formula; system; functional; Bader charge of Ru (ground state) [e]; Bader charge of Ru (with the core hole, counting its charge) [e]
adsorbate-free Ru(0001); "surface Ru atom (bonded to H and 9 Ru; level with the adsorbate-free surface's top heavy atom) beside intact adsorbed NEt3, coverage 0.99 per nm²"; r2SCAN on r2SCAN+rVV10 geometries; -0.02; -0.29